RPBE//rev-vdW-DF2 gives SiH₂I₂* dissociation to SiH₂I* and I* on the Co/Si-terminated CoSi(100) surface with 13.7 preadsorbed Si atoms per nm² (in-plane cell area 1.17 nm²) (remark: not checked against measurements) a reaction energy with each species adsorbed separately of -1.54 eV.
BEEF-vdW on rescaled rev-vdW-DF2 geometries predicts that a layer of atomic N on the Si-terminated MnP-type RhSi(011) surface (cell axes b < a < c, 10.1 N per square nanometre) (remark: the same calculation in rev-vdW-DF2 missed its lab check on pure metals; metastable, as a structure with a displaced host atom lies over 1 eV lower) has an average adsorption energy per N atom relative to NH₃(g) − 3/2 H₂(g), negative if exothermic of 1.43 eV.
binary-encounter-Bethe (BEB) theory on G0W0 levels//ωB97X-D3(BJ) gives gaseous ZnMeI (name: iodo(methyl)zinc) (remark: not checked against measurements) an electron kinetic energy at the ionisation cross-section peak (E_peak) of 65 eV.
RPBE//rev-vdW-DF2 predicts that the dissociation of adsorbed CH₂N into adsorbed CH₂ and N on the Co/Si-terminated CoSi₂(110) surface has an E_TS − E_IS, with the adsorbed reactant as initial state of 1.50 eV.
harmonic transition-state theory on optB88-vdW//rev-vdW-DF2 predicts that NH₃(ads) → NH₂(ads) + H(ads) on Ru(0001) at a F precoverage of 11.8 nm⁻² (in-plane cell area 1.02 nm²) (remark: the same calculation in rev-vdW-DF2 missed its lab check on clean surfaces' barriers; the barrier may be too high, as the path starts above the reactants' lowest state) has a 200 °C forward rate constant, log10(k/s⁻¹) of -13.8, a 300 °C forward rate constant, log10(k/s⁻¹) of -9.2, a 400 °C forward rate constant, log10(k/s⁻¹) of -6.0, a log10 k_b (s⁻¹ per site, unit coverages) at 300 °C of 6.1 and a log10 of the reactive sticking probability at 300 °C, assuming no blocking by the layer of -7.7.
RPBE//r2SCAN+rVV10 gives initially bare GaN(101̄0) after substitution of 1.0 N per nm², each by 3 Br (surface area of 0.99 nm² per cell) a change in the vacuum level from the unmodified surface, with potentials aligned deep in the slab of 1.08 eV.
DD-PBE0 on HSE06 geometries predicts that a boron–gallium defect pair (B_Mg–Ga_Mg) in B1 magnesium monoxide (charge +1, spin 1/2, about Cs symmetry, nucleus: O with 1 B at 1.53 Å and 5 Mg at 2.09 to 2.39 Å, 1.53 Å from the atom with the most spin) (remark: this charge is never the stable one) has an isotropic hyperfine parameter a for ¹⁷O of -61.9 MHz, an anisotropic part b of the ¹⁷O hyperfine interaction (A∥ = a_iso + 2b) of -6.45 MHz, a quadrupolar coupling constant χ of oxygen-17 of -4.29 MHz and a Voronoi atomic spin population ρ of 0.045 electrons.
r2SCAN ΔSCF on r2SCAN+rVV10 geometries predicts that a surface Ga atom (bonded to 5 O; 1.7 Å below the adsorbate-free surface's top heavy atom) beside intact adsorbed hexafluoroacetylacetone (enol) on pristine (010) facet of β-phase Ga₂O₃ (coverage = 0.73/nm2) (remark: its lab check passed, but had no case like this; the surface is metastable, as it has a lower form; its calibration, in a metal, may not carry over; at best metastable, as a reacted form is lower; a bond of the surface opens) has a Ga 2p3/2 core-level binding energy (CLBE, from the surface's pre-adsorption vacuum level, aligned to one measured peak) of 1123.14 eV.
HSE06 hybrid DFT gives an O vacancy near the interface of monoclinic ZrO₂(001) on amorphous SiO₂ (at a depth of 1.9 Å in amorphous SiO₂ from interface 2, 2-fold coordinated by Si) (remark: one site in one model; a metastable level; this method missed its lab check) a vertical charge-transition level from +1 to 0, measured from the m-ZrO₂ valence-band maximum of 3.20 eV, a structural relaxation energy after vertical charging, q = +1 to q = 0 of 2.04 eV and a mass-weighted displacement ΔQ between charge states +1 and 0 of 2.6 amu^½ Å.
harmonic transition-state theory on optB88-vdW//rev-vdW-DF2 predicts that the reaction Ni(CH2CHCH2)(Cp)* → Ni(CH2CHCH2)* + (Cp)* on Ni/Si-terminated NiSi(111) precovered with 2.6 N(CH3)2 per nm² (1.16 nm² cell) (remark: the same calculation in rev-vdW-DF2 missed its lab check on clean surfaces' barriers; the barrier may be too high, as the path starts above the reactants' lowest state; the layer rearranges into a higher form than its reference, and a lower one may exist; any barrier to entering the layer is left out; may be too fast, as any rise to the separated fragments isn't counted) has a log10 of the reactive sticking probability at 300 °C, assuming no blocking by the layer of -0.3.
r2SCAN+rVV10 gives a loss peak (mostly the O-H stretch of weakly hydrogen-bonded OH bonded to Si; the highest in wavenumber of 3 such) in the infrared difference spectrum (after less before, reacting groups only, field normal to the surface, 20 cm-1 line width) of the step O-MoOCl3* + H2O → O-MoOCl2(OH)* + HCl (earlier: MoOCl4 binds at O-H and loses Cl as HCl) on α-cristobalite SiO2(101) with 4.9 single silanols per nm² (1.6 nm² cell) (remark: not checked against measurements; the product may have lower forms) a magnitude of the negative IR difference peak per cell, as the intensity of one line of equal height of 83 km/mol.
rev-vdW-DF2//r2SCAN+rVV10 gives the reaction C3H8(g) → CH(CH3)2* + H* (dissociative adsorption; CH(CH3)2 goes to the Al adatom and H to the N rest atom) at an adatom and the nearest rest atom (bare Al and bare N) on clean AlN(0001̄) 2x2, Al adatom model (A = 1.00 nm² per surface cell) (remark: r2SCAN+rVV10 missed its lab check on barriers) a transition-state energy relative to the adsorbed state of 1.03 eV, an E_TS − E(separated reactants) of 0.50 eV and a reverse activation barrier E_a(rev) of 2.66 eV.
PBEsol on r2SCAN geometries gives calcium replacing silicon in moly disilicide (I4/mmm) (chemical potentials bounded by the elemental phases or spontaneous vacancy formation, competing compounds not considered) (remark: not checked against measurements; may not be converged with the cell's size) a solution energy of Ca under Mo-rich conditions, relative to bulk Ca of 2.74 eV and a solution energy of Ca under Si-rich conditions, relative to bulk Ca of 3.64 eV.
HSE06 ΔSCF on r2SCAN geometries predicts that an In atom (neighbours O at 2.08, 2.17, 2.22, 2.34 and 2.36 Å; H at 1.83 Å; nearest metal Zn at 2.91 Å; 1.83 Å from the defect) at interstitial H (charge -1; as H on metal; nearest metals In at 1.8 Å, In at 1.9 Å, Zn at 2.9 Å, Zn at 3.0 Å and Zn at 3.2 Å) in amorphous indium zinc oxide with an atomic In:Zn ratio of 1:1 (remark: not checked against measurements; a learned potential made the glass; usually not the lowest form at this charge; without the cell's charged background, about 0.2 eV higher per unit of positive charge) has a ΔE_B(In 3d) with respect to the pristine-film In average of -0.23 eV.
r2SCAN+rVV10 predicts that a metal-ferroelectric-metal stack of (111)-oriented Pca2_1 Hf₀.₅Zr₀.₅O₂ and Pt(111) electrodes at zero bias (6 cation planes thick, ordered alloy, fcc Pt strained to fit the film, abrupt single-domain model, polarization counted from cubic fluorite, with 1/2 H added for each outermost cation at its top interface, polarized away from the top interface, at the interface that the polarization points away from) (remark: not checked against measurements) has a Δz_max of the film's O beyond its outermost cations of 1.14 Å.
r2SCAN+rVV10 predicts that the reaction F* + H* → HF (ligand's removal by adsorbed hydrogen; following HF → F* + H*) on uncovered Co(0001) surface (A = 0.84 nm² per surface cell) (remark: not checked against measurements) has an activation energy barrier (E_a) of 1.78 eV and a ΔE‡_rev (adsorbed products) of 0.52 eV.
r2SCAN meta-GGA gives a Ga atom (bonded to 4 O; 3.05 Å from the defect) at an O vacancy (charge +2; the missing O was bonded to 1 In and 2 Ga; nearest metals Ga at 2.0 Å, In at 2.4 Å, Ga at 3.0 Å, Ga at 3.1 Å and Ga at 3.2 Å) in amorphous 1:2:1 indium-gallium-zinc oxide (remark: not checked against measurements; a learned potential made the glass; without the cell's charged background, about 0.2 eV higher per unit of positive charge; with the core hole its sign may differ) an initial-state ΔBE(Ga 1s) vs. the Ga mean in the defect-free film of 0.06 eV and a Ga 1s binding energy shift in the initial-state approximation, relative to the same atom without the defect of -0.07 eV.
HSE06 hybrid DFT predicts that an O vacancy with added 2 H near the interface of amorphous Al2O3 on amorphous SiO2 (1.2 Å into the amorphous Al2O3 from interface 1) (remark: one site in one model; includes a wider rearrangement of the stack; an unsure charge correction; a lower structure may be missing; not checked against measurements) has an E_b (positive = bound) vs. 2 isolated interstitial H atoms 2.1 Å into a-Al₂O₃, E_F at midgap of a-Al₂O₃ of 0.32 eV.
rev-vdW-DF2 gives Si-terminated IrSi(011) with one Si atom in the surface plane replaced by Rh (lattice parameters b < a < c) (remark: this method missed its lab check on pure metals; reference state: a whole plane shifted sideways, so it may depend on the slab's size) a solute segregation energy (zero at the corresponding site 4.5 Å deep, negative where this site is more stable) of -0.71 eV.
PBEsol on HSE06 geometries predicts that a magnesium–nitrogen defect pair (Mg_Ti–N_O) in anatase (titanium(IV) oxide) (charge 0, spin 1/2, about Cs symmetry, nucleus: Ti with 5 O at 1.85 to 2.11 Å and 1 N at 1.95 Å, 1.95 Å from the atom with the most spin) has an isotropic HFCC of titanium-47 of 3.58 MHz, an axial component of the ⁴⁷Ti hyperfine tensor, (A∥ − a_iso)/2 of 0.28 MHz, a C_Q(⁴⁷Ti) of 25.8 MHz and a Voronoi atomic spin population ρ of -0.011 electrons.
rev-vdW-DF2 predicts that a SiH₂CH₃ adsorbate on Si-terminated NbSi₂(101̄2) bearing 9.1 Cl atoms nm⁻² (in-plane cell area 1.53 nm²) (remark: the surface itself rearranges; the layer rearranges into a higher form than its reference, and a lower one may exist; the layer has a lower arrangement that the search missed; the search may have missed a lower arrangement of the layer; may include a further rebuilding of the surface) has a net QTAIM charge on the adsorbate of 0.25 e, a work-function difference between the surface with and without the adsorbate of -0.11 eV and a highest harmonic wavenumber of the adsorbate of 3043 1/cm.
r2SCAN meta-GGA predicts that an ordered alloy formed by replacing 1 out of every 8 P atoms with Si in indium monophosphide (F4̄3m) (In₈P₇Si (F4̄3m), uncharged cell) has a lattice constant a_avg expressed for the parent unit cell of 5.925 Å.
r2SCAN on r2SCAN+rVV10 geometries gives a C atom (bonded to 3 H and C; C-C 1.52 Å) of intact adsorbed Ru(EtCp)2 on Mo(110) (clean surface) (coverage = 0.89/nm2) (remark: partly dissociated, with a bond stretched by over 18%) an atoms-in-molecules (AIM) charge on C in the ground state of 0.00 e, a QTAIM charge of C in the presence of the core hole, including the hole's charge of -1.13 e and a number of electrons gained by the adsorbate on core-hole formation from Bader analysis, which overestimates the charge transfer of 0.59.
r2SCAN on r2SCAN+rVV10 geometries gives the reaction Si-O + NH3 → Si-NH2 + H-O of one molecule with one Si-O bond in B-doped silica glass with B/Si = 4/15 (simulated as Si₃₀B₈O₇₂) (single site chosen for low TS energy, bond length: 1.62 Å, attacked Si coordination: 4 O, leaving O coordination: 1 B + 1 Si, bond angle at that O: 126°) (remark: the same calculation in r2SCAN+rVV10 missed its lab check on reaction energies; the glass is a bond-switching model; other bonds change too) a reaction energy ΔE referenced to the isolated molecule and the bare glass, negative if favorable of 0.51 eV.
HSE06-D3(BJ)//r2SCAN+rVV10 predicts that the ligand transfer F* + NbCl5 → Cl* + NbFCl4, which hands Cl to a top Zn atom (originally bonded to 5 F) on ZnF₂ (110) surface (surface area of 1.65 nm² per cell) (remark: not checked against measurements; the product has a lower form) has a ΔE (separated reactants → separated products) of 0.06 eV and a desorption energy of the volatile product of 1.70 eV.
harmonic transition-state theory on rev-vdW-DF2 predicts that the elementary step HfCl* → Hf* + Cl* on Hf/N-terminated HfN(100) (remark: this method missed its lab check on barriers) has a 200 °C forward rate constant, log10(k/s⁻¹) of 4.3, a 300 °C forward rate constant, log10(k/s⁻¹) of 5.8, a 400 °C forward rate constant, log10(k/s⁻¹) of 6.8 and a log10 k_b (s⁻¹ per site, unit coverages) at 300 °C of 10.5.
r2SCAN meta-GGA gives a Ga atom (with a share of the trapped electrons; neighbours O at 1.85, 1.86 and 1.92 Å; nearest metal Ga at 2.44 Å; 4.18 Å from the defect) at interstitial H (charge -1; as a hydroxyl; nearest metals Ga at 2.6 Å, Ga at 2.6 Å, Ga at 2.7 Å, Ga at 2.8 Å and Ga at 3.0 Å) in amorphous indium gallium oxide with an atomic In:Ga ratio of 1:5 (remark: such values missed their lab check; a learned potential made the glass; metals trap two of the electrons, and in HSE06 such forms are almost never as stable as charge +1; includes a lasting rearrangement of the glass) a C_Q (e²qQ/h) of ⁷¹Ga of -19.7 MHz and an asymmetry parameter of the nuclear quadrupole interaction of 0.43.
r2SCAN+rVV10 predicts that one Ar atom in glassy Y₂O₃ (static, min.-energy site, 1 cell, d(center–nearest atom) = 1.41 Å in pristine glass, min. contact d(Ar···Y) = 2.78 Å) (remark: a learned potential made the glass; bonds of the glass change) has a net Bader charge of the argon atom of -0.06 e, a Δr_max of the host atoms of 1.43 Å, a glass strain energy of 0.79 eV and a strain energy remaining after removal of the gas of 0.03 eV.
r2SCAN on HSE06 geometries predicts that a nitrogen–titanium defect pair (N_O–Ti_Hf) in hafnium zirconate (Pc) (polar orthorhombic phase, Hf and Zr in alternate (001) planes, charge 0, spin 1/2, on the O site with 2 Hf and 1 Zr at a mean 2.11 Å, about C1 symmetry, nucleus: O with 2 Hf at 2.03 to 2.16 Å and 1 Zr at 2.16 Å, 2.69 Å from the atom with the most spin) (remark: this charge is never the stable one) has a quadrupolar coupling constant χ of oxygen-17 of 1.56 MHz and a Voronoi atomic spin population ρ of 0.042 electrons.
DFT-LDA gives rs-AlN with 12.5 cation% Li and 25 cation% Hf (σ = 0, single SQS configuration, Al₃₀Hf₁₂Li₆N₄₈) (remark: the same calculation in r2SCAN+rVV10 missed its lab check) an energy above the wurtzite phase of -10.0 meV per formula unit.
r2SCAN+rVV10 predicts that a gain peak (mostly the N-H stretch of NH bonded to two Si) in the infrared difference spectrum (after less before, reacting groups only, field normal to the surface, 20 cm-1 line width) of the step N-H* + HfCl4 → N-HfCl3* + HCl on (0001) surface of β-Si₃N₄ bearing 6.0 NH₂ and 6.0 NH per square nanometer (in-plane cell area of 1.5 nm²) (remark: such values missed their lab check in r2SCAN+rVV10; the product may have lower forms) has a harmonic vibrational wavenumber ν̃ of 3521 1/cm.
r2SCAN meta-GGA gives an H atom (neighbours Ga at 1.53 Å (which has 3 O); nearest O at 2.59 and 2.81 Å) at an O vacancy with one H 2.5 Å away (charge -1; as H on metal; the missing O was bonded to 2 Ga and 1 Zn; the metals nearest to the vacant site are Ga at 1.4 Å, Zn at 1.6 Å, Ga at 2.9 Å, Ga at 3.4 Å and Zn at 3.4 Å) in amorphous 2:3:1 indium-gallium-zinc oxide (remark: such values missed their lab check, which had only other elements; a learned potential made the glass; metals trap two of the electrons, and in HSE06 such forms are almost never as stable as charge +1) a ²H quadrupole coupling constant C_Q of 0.083 MHz and an asymmetry parameter of the nuclear quadrupole interaction of 0.04.